Computed values

Within HSE, trigonal YTiZr intermetallic [P3m1] is found to have a ΔHf of 0.31 eV per atom.